First-principles data

When Si on Zr's site next to a vacancy of O in monoclinic ZrO2 in P21/c (charge 0, at a 3-fold site of O, C1 symmetry) is calculated with r2SCAN meta-GGA, the mean distance from Si to 2 O neighbours (for the defect's Si) is 1.709 Å and the net spin moment is 0 μB. We ran HSE06 at r2SCAN's lattice on lithium incorporated on the gallium sublattice next to silicon incorporated on the gallium sublattice in β-gallium oxide in C2/m, No. 12 (charge +1, at a 4-fold site of Ga, C1 symmetry) and found that its mean distance from Si to 2 O neighbours (for the defect's Si) is 1.632 Å.